Computed values

the ZrSc4N5(010) surface in Immm was studied in RPBE, where its DFT-RPBE adsorption energy E_ad of molecularly adsorbed NH3 equals -0.39 eV.